Relaxed structures from a DFT study of interstitial Li at the As core of the 90° Shockley partial in BAs (F-43m)

They can include metastable forms and reference structures, such as a clean host or a free molecule. Learned potentials proposed many of the starting structures, and made any amorphous part.

The defect in the dipole's cell (As288B288Li, charge +1), relaxed in r2SCAN:
577
Lattice="16.5858 -16.6472 0.0114 18.557 16.6472 -0.0169 0 0 13.5337" pbc="T T T"
As 17.335 -14.205 0.024
B 19.246 -13.495 0.023
As 13.298 -11.438 0.021
As 19.158 -11.424 0.016
B 15.248 -10.734 0.019
B 21.074 -10.704 0.01
As 9.281 -8.667 0.021
As 15.209 -8.653 0.014
As 21.044 -8.651 0.008
B 17.167 -7.965 0.013
As 17.182 -5.889 0.012
As 22.988 -5.919 0.004
B 24.933 -5.264 0.02
B 7.255 -5.167 0.011
B 13.267 -5.173 0.008
B 19.146 -5.203 0.009
As 24.964 -3.213 0.031
As 30.644 -3.229 -0.003
As 7.19 -3.075 0.002
As 13.343 -3.086 0.009
As 19.224 -3.13 0.009
B 21.196 -2.451 0.001
B 3.214 -2.428 0.024
B 15.358 -2.415 0.009
As 15.573 -0.34 0.023
B 0.988 0.354 0.033
B 17.558 0.351 0.005
As 17.788 2.423 0.009
As 30.013 2.37 0.036
As 6.493 2.487 0.005
As 12.063 2.553 0.023
B 19.777 3.119 0.008
B 31.949 3.131 0.011
B 14 3.177 0.009
As 25.843 5.137 0.02
As 14.075 5.226 0.009
As 19.883 5.194 0.007
B 16.018 5.903 0.006
B 21.864 5.879 0.012
B 27.831 5.857 0.021
As 10.252 7.974 -0.007
As 16.051 7.962 0.006
As 21.901 7.964 0.007
B 12.191 8.634 0.015
B 17.991 8.66 0.003
B 23.869 8.66 0.013
As 12.183 10.672 0.032
As 17.975 10.73 0.001
As 23.857 10.756 0.004
B 14.104 11.37 -0.004
B 19.912 11.433 0.001
As 19.838 13.509 0.001
B 15.943 14.176 -0.007
B 26.906 -2.591 0.11
As 2.991 -0.338 0.065
B 6.743 0.393 0.077
B 25.802 3.018 0.057
B 11.605 0.569 0.296
As 27.213 -0.6 0.417
B 9.952 0.564 0.991
As 29.492 -0.562 1.549
As 9.328 2.54 1.525
B 10.282 -5.121 1.649
As 10.305 -3.004 1.589
B 7.365 5.966 1.642
As 14.416 -14.214 1.713
B 16.341 -13.499 1.714
As 16.244 -11.427 1.709
As 22.044 -11.398 1.692
B 12.26 -10.778 1.708
B 18.179 -10.73 1.706
As 12.24 -8.667 1.7
As 18.142 -8.659 1.703
As 23.934 -8.652 1.678
B 8.287 -7.957 1.712
B 14.216 -7.966 1.706
B 20.083 -7.963 1.701
B 25.876 -8.006 1.695
As 25.874 -5.979 1.706
As 14.232 -5.872 1.706
As 20.097 -5.899 1.7
As 8.29 -5.832 1.697
B 16.216 -5.194 1.705
B 22.047 -5.221 1.697
As 22.111 -3.154 1.698
As 4.243 -3.101 1.717
As 16.295 -3.114 1.708
B 29.703 -2.587 1.698
B 24.063 -2.495 1.715
B 6.199 -2.364 1.729
B 12.388 -2.352 1.682
B 18.285 -2.427 1.7
As 18.479 -0.354 1.692
As 24.234 -0.412 1.683
B 20.481 0.341 1.668
B 33.234 0.346 1.685
B 14.695 0.365 1.725
As 14.897 2.44 1.703
As 20.737 2.41 1.691
As 3.644 2.454 1.707
B 28.869 2.986 1.709
B 16.86 3.126 1.702
B 22.771 3.078 1.696
B 5.521 3.194 1.687
B 11.178 3.305 1.684
As 28.83 5.124 1.701
As 16.961 5.197 1.698
As 22.852 5.169 1.698
As 11.204 5.308 1.692
B 24.853 5.838 1.72
B 13.141 5.934 1.698
B 18.922 5.892 1.698
As 13.159 7.969 1.705
As 18.962 7.968 1.696
As 24.875 7.959 1.703
B 15.089 8.655 1.698
B 20.92 8.665 1.696
As 15.073 10.709 1.698
As 20.908 10.748 1.695
B 16.993 11.417 1.693
B 22.861 11.459 1.696
As 16.921 13.484 1.687
B 18.83 14.199 1.691
As 18.62 16.29 1.698
B 27.805 -5.326 1.755
As 27.801 -3.3 1.8
As 12.729 -0.283 1.767
B 3.965 0.376 1.768
As 26.734 2.31 1.784
As 6.034 -0.266 1.867
B 26.19 0.28 1.939
As 9.846 -0.237 3.027
B 8.351 3.276 3.247
B 9.406 -2.297 3.29
As 32.281 -0.385 3.344
B 23.301 0.303 3.345
B 30.238 0.309 3.317
As 8.332 5.298 3.312
As 17.338 -14.204 3.404
B 19.247 -13.49 3.406
As 13.287 -11.446 3.396
As 19.157 -11.425 3.397
B 15.242 -10.741 3.397
B 21.076 -10.721 3.391
As 9.28 -8.676 3.397
As 15.208 -8.659 3.395
As 21.041 -8.666 3.39
B 17.166 -7.968 3.394
B 22.972 -7.983 3.376
B 11.251 -7.949 3.386
As 17.183 -5.893 3.393
As 22.973 -5.945 3.386
As 11.259 -5.83 3.368
B 24.915 -5.32 3.391
B 13.255 -5.158 3.398
B 19.145 -5.204 3.391
B 7.307 -5.105 3.397
As 24.928 -3.302 3.397
As 30.643 -3.212 3.409
As 13.311 -3.062 3.407
As 19.223 -3.132 3.389
As 7.297 -2.97 3.392
B 3.197 -2.432 3.4
B 15.342 -2.407 3.404
B 21.186 -2.447 3.386
As 21.347 -0.372 3.371
As 2.973 -0.341 3.415
As 15.553 -0.334 3.439
B 0.996 0.357 3.391
B 11.79 0.396 3.442
B 17.563 0.352 3.409
As 17.794 2.424 3.392
As 23.708 2.363 3.414
As 29.969 2.384 3.376
As 12.026 2.481 3.372
As 6.471 2.557 3.393
B 13.975 3.141 3.391
B 19.784 3.117 3.385
B 31.93 3.12 3.377
As 25.84 5.13 3.433
As 14.062 5.207 3.389
As 19.889 5.195 3.386
B 27.836 5.844 3.394
B 16.01 5.89 3.389
B 21.874 5.881 3.387
B 10.251 5.967 3.376
As 10.252 7.991 3.388
As 16.046 7.954 3.388
As 21.91 7.974 3.385
B 12.195 8.634 3.401
B 17.986 8.655 3.387
B 23.886 8.677 3.389
As 12.19 10.665 3.422
As 17.971 10.726 3.384
As 23.885 10.789 3.383
B 14.102 11.38 3.396
B 19.906 11.428 3.384
As 19.829 13.502 3.38
B 15.939 14.179 3.377
B 26.826 -2.598 3.506
B 25.807 3.01 3.478
B 6.925 0.562 3.693
As 26.513 -0.597 3.809
B 8.569 0.556 4.401
As 24.222 -0.568 4.929
As 9.189 2.521 4.926
As 10.292 -3.003 5.04
B 33.224 0.345 5.047
B 7.373 5.953 5.03
As 14.402 -14.217 5.086
B 16.334 -13.505 5.093
As 16.24 -11.431 5.09
As 22.041 -11.39 5.091
B 12.285 -10.744 5.086
B 18.176 -10.735 5.089
As 18.137 -8.664 5.087
As 23.938 -8.655 5.065
As 12.256 -8.649 5.077
B 8.285 -7.96 5.087
B 14.225 -7.957 5.084
B 20.077 -7.973 5.082
B 25.874 -7.99 5.088
As 25.874 -5.96 5.096
As 14.24 -5.87 5.083
As 20.088 -5.913 5.083
As 8.289 -5.838 5.084
B 27.809 -5.31 5.123
B 16.222 -5.193 5.084
B 22.032 -5.244 5.077
B 10.275 -5.122 5.065
As 22.08 -3.195 5.078
As 4.223 -3.12 5.084
As 16.305 -3.117 5.086
B 24.021 -2.581 5.074
B 29.661 -2.51 5.088
B 6.157 -2.367 5.082
B 18.293 -2.426 5.082
B 12.339 -2.347 5.12
As 18.491 -0.352 5.091
As 29.479 -0.416 5.055
B 20.471 0.347 5.071
B 3.846 0.372 5.12
B 14.578 0.371 5.145
As 14.883 2.439 5.091
As 20.724 2.417 5.081
As 3.64 2.46 5.088
B 16.856 3.121 5.082
B 22.739 3.099 5.08
B 28.951 3.091 5.091
B 5.524 3.213 5.09
B 11.128 3.176 5.059
As 11.175 5.234 5.063
As 16.959 5.196 5.081
As 22.842 5.183 5.082
As 28.882 5.179 5.074
B 13.12 5.898 5.081
B 18.923 5.888 5.078
B 24.839 5.862 5.097
As 13.147 7.947 5.088
As 18.961 7.964 5.077
As 24.869 7.97 5.084
B 15.084 8.636 5.079
B 20.919 8.658 5.077
As 15.074 10.69 5.078
As 20.904 10.74 5.074
B 16.992 11.415 5.075
B 22.854 11.446 5.074
As 16.925 13.488 5.071
B 18.837 14.2 5.072
As 18.633 16.291 5.06
As 27.798 -3.28 5.158
As 5.799 -0.286 5.172
As 12.498 -0.258 5.241
As 26.985 2.346 5.159
B 27.527 0.304 5.324
As 8.676 -0.266 6.405
As 11.273 -5.85 6.749
B 9.136 -2.327 6.664
As 21.424 -0.381 6.728
As 32.36 -0.379 6.749
B 23.477 0.301 6.698
B 30.416 0.299 6.716
As 23.738 2.37 6.739
B 8.348 3.255 6.66
As 8.323 5.282 6.716
B 27.831 5.86 6.75
As 17.335 -14.205 6.788
B 19.246 -13.495 6.789
As 13.3 -11.437 6.776
As 19.158 -11.424 6.782
B 15.25 -10.734 6.782
B 21.074 -10.704 6.777
As 9.281 -8.665 6.777
As 15.21 -8.652 6.778
As 21.044 -8.651 6.775
B 11.259 -7.958 6.765
B 17.167 -7.964 6.779
B 22.98 -7.966 6.76
As 17.183 -5.889 6.778
As 22.988 -5.919 6.77
B 24.933 -5.264 6.786
B 7.255 -5.167 6.775
B 13.267 -5.173 6.774
B 19.146 -5.203 6.775
As 24.963 -3.214 6.796
As 30.644 -3.228 6.762
As 7.19 -3.075 6.769
As 13.344 -3.086 6.775
As 19.224 -3.13 6.776
B 21.196 -2.451 6.767
B 3.215 -2.428 6.79
B 15.358 -2.414 6.776
As 2.991 -0.338 6.831
As 15.573 -0.34 6.789
B 0.988 0.355 6.798
B 6.743 0.393 6.844
B 17.558 0.351 6.771
As 17.788 2.423 6.775
As 30.017 2.372 6.761
As 6.493 2.487 6.772
As 12.063 2.553 6.79
B 25.804 3.018 6.78
B 19.777 3.119 6.771
B 31.953 3.133 6.774
B 14 3.177 6.776
As 25.843 5.137 6.777
As 14.075 5.226 6.776
As 19.883 5.194 6.772
B 10.25 5.945 6.752
B 16.018 5.902 6.772
B 21.864 5.879 6.772
As 10.252 7.975 6.76
As 16.051 7.962 6.773
As 21.901 7.965 6.772
B 12.191 8.634 6.782
B 17.991 8.66 6.769
B 23.869 8.66 6.773
As 12.183 10.673 6.798
As 17.975 10.73 6.768
As 23.857 10.756 6.769
B 14.104 11.371 6.763
B 19.912 11.433 6.767
As 19.838 13.509 6.767
B 15.943 14.176 6.76
B 26.906 -2.591 6.874
B 11.605 0.569 7.063
As 27.209 -0.6 7.17
B 9.952 0.564 7.758
As 29.49 -0.561 8.309
As 9.328 2.54 8.292
As 23.933 -8.652 8.445
B 10.283 -5.121 8.414
As 10.305 -3.003 8.355
B 12.389 -2.352 8.449
As 24.226 -0.419 8.447
B 20.481 0.341 8.434
B 28.919 2.976 8.431
As 28.859 5.164 8.419
B 7.365 5.966 8.409
As 14.421 -14.215 8.474
B 16.344 -13.499 8.479
As 16.245 -11.427 8.473
As 22.043 -11.398 8.459
B 12.286 -10.765 8.469
B 18.18 -10.73 8.473
As 12.246 -8.657 8.463
As 18.142 -8.659 8.469
B 8.287 -7.956 8.47
B 14.222 -7.962 8.472
B 20.083 -7.963 8.467
B 25.876 -8.006 8.462
As 25.874 -5.979 8.472
As 14.234 -5.869 8.472
As 20.097 -5.9 8.467
As 8.29 -5.83 8.462
B 27.805 -5.325 8.521
B 16.218 -5.192 8.472
B 22.046 -5.222 8.463
As 22.109 -3.157 8.464
As 4.243 -3.101 8.484
As 16.296 -3.113 8.475
B 29.702 -2.586 8.463
B 24.061 -2.5 8.481
B 6.199 -2.364 8.495
B 18.286 -2.427 8.467
As 18.479 -0.354 8.458
As 12.729 -0.282 8.534
B 33.234 0.345 8.451
B 3.965 0.376 8.535
B 14.695 0.365 8.492
As 26.69 2.273 8.505
As 14.898 2.44 8.47
As 20.735 2.41 8.456
As 3.644 2.454 8.473
B 16.86 3.126 8.468
B 22.769 3.079 8.452
B 5.52 3.194 8.454
B 11.178 3.305 8.451
As 16.961 5.197 8.465
As 22.845 5.17 8.459
As 11.204 5.308 8.459
B 24.842 5.846 8.465
B 13.141 5.934 8.465
B 18.923 5.892 8.463
As 13.159 7.969 8.472
As 18.962 7.968 8.463
As 24.872 7.966 8.466
B 15.089 8.655 8.464
B 20.92 8.664 8.462
As 15.073 10.709 8.464
As 20.908 10.747 8.461
B 16.993 11.417 8.459
B 22.861 11.458 8.462
As 16.921 13.483 8.453
B 18.831 14.199 8.457
As 18.621 16.29 8.464
As 27.8 -3.299 8.565
As 6.034 -0.266 8.634
B 26.181 0.253 8.703
As 9.847 -0.237 9.794
B 8.351 3.276 10.014
B 22.972 -7.984 10.143
As 11.26 -5.826 10.135
B 9.406 -2.297 10.057
As 21.344 -0.374 10.139
As 32.288 -0.39 10.111
B 23.299 0.297 10.112
B 30.243 0.288 10.082
As 30.013 2.359 10.142
As 12.026 2.481 10.138
B 31.953 3.124 10.145
As 8.332 5.298 10.079
B 10.251 5.967 10.143
As 19.829 13.502 10.147
B 15.941 14.176 10.144
As 17.339 -14.204 10.171
B 19.247 -13.491 10.173
As 13.294 -11.444 10.163
As 19.157 -11.425 10.165
B 15.248 -10.739 10.164
B 21.076 -10.721 10.158
As 9.281 -8.654 10.165
As 15.21 -8.657 10.162
As 21.041 -8.666 10.157
B 17.168 -7.968 10.161
B 11.259 -7.945 10.153
As 17.184 -5.892 10.16
As 22.973 -5.945 10.153
B 24.914 -5.321 10.158
B 13.257 -5.156 10.165
B 19.145 -5.204 10.158
B 7.307 -5.107 10.164
As 24.927 -3.304 10.165
As 30.643 -3.213 10.175
As 13.311 -3.061 10.174
As 19.222 -3.132 10.157
As 7.297 -2.97 10.159
B 3.197 -2.433 10.167
B 15.343 -2.407 10.171
B 21.186 -2.449 10.153
As 2.973 -0.341 10.182
As 15.553 -0.334 10.206
B 0.997 0.356 10.158
B 11.79 0.396 10.209
B 17.564 0.352 10.176
As 17.794 2.424 10.159
As 23.684 2.359 10.18
As 6.471 2.557 10.16
B 25.756 2.988 10.239
B 13.975 3.141 10.158
B 19.786 3.117 10.152
Li 27.844 3.716 10.163
As 14.062 5.207 10.156
As 19.888 5.195 10.153
As 25.795 5.159 10.198
B 16.01 5.89 10.155
B 21.873 5.882 10.153
B 27.843 5.887 10.16
As 10.252 7.991 10.155
As 16.046 7.953 10.154
As 21.91 7.974 10.152
B 12.195 8.635 10.168
B 17.987 8.654 10.154
B 23.885 8.677 10.156
As 12.189 10.666 10.188
As 17.972 10.725 10.151
As 23.885 10.789 10.15
B 14.102 11.38 10.163
B 19.907 11.427 10.151
B 26.826 -2.603 10.273
B 6.925 0.561 10.46
As 26.511 -0.604 10.578
B 8.569 0.556 11.168
As 24.22 -0.568 11.699
As 9.189 2.521 11.693
As 23.938 -8.655 11.832
As 12.259 -8.644 11.847
B 20.078 -7.973 11.849
As 20.088 -5.913 11.85
B 22.032 -5.244 11.844
B 10.276 -5.122 11.834
As 22.08 -3.195 11.845
As 10.292 -3.003 11.807
B 24.021 -2.581 11.842
B 6.158 -2.368 11.849
B 18.294 -2.426 11.85
As 29.485 -0.421 11.826
B 20.471 0.346 11.839
B 33.225 0.344 11.815
B 16.856 3.121 11.849
B 11.128 3.175 11.826
As 11.175 5.234 11.83
As 16.96 5.196 11.848
B 13.12 5.898 11.848
B 18.923 5.888 11.846
B 7.373 5.953 11.797
As 18.962 7.963 11.845
B 15.084 8.636 11.846
B 20.919 8.657 11.845
As 15.074 10.69 11.845
As 20.904 10.74 11.841
B 16.992 11.414 11.842
B 22.854 11.445 11.842
As 16.925 13.486 11.838
B 18.838 14.199 11.839
As 18.635 16.291 11.828
As 14.406 -14.219 11.86
B 16.337 -13.505 11.862
As 16.24 -11.431 11.859
As 22.041 -11.39 11.857
B 12.305 -10.739 11.857
B 18.176 -10.735 11.857
As 18.137 -8.664 11.854
B 8.285 -7.96 11.863
B 14.229 -7.955 11.852
B 25.874 -7.99 11.855
As 25.873 -5.96 11.864
As 14.242 -5.869 11.85
As 8.289 -5.837 11.853
B 27.809 -5.311 11.891
B 16.223 -5.192 11.852
As 27.798 -3.28 11.927
As 4.223 -3.12 11.851
As 16.306 -3.116 11.853
B 29.662 -2.514 11.855
B 12.34 -2.347 11.887
As 18.491 -0.353 11.859
As 5.799 -0.286 11.939
B 3.846 0.372 11.887
B 14.578 0.371 11.912
As 14.883 2.439 11.858
As 20.722 2.417 11.851
As 3.64 2.46 11.855
B 22.739 3.1 11.856
B 28.975 3.073 11.901
B 5.524 3.213 11.857
As 22.835 5.184 11.854
As 28.901 5.206 11.886
B 24.829 5.868 11.883
As 13.147 7.947 11.855
As 24.866 7.975 11.856
As 12.498 -0.258 12.008
As 26.961 2.305 11.981
B 27.533 0.281 12.098
As 8.676 -0.266 13.172
B 9.136 -2.327 13.431
B 8.348 3.255 13.426
B 11.258 -7.959 13.537
B 22.98 -7.966 13.527
As 11.273 -5.851 13.518
As 21.424 -0.381 13.497
As 32.361 -0.379 13.517
B 23.477 0.303 13.47
B 30.417 0.298 13.487
As 23.739 2.371 13.518
As 8.323 5.282 13.483
B 10.25 5.945 13.519
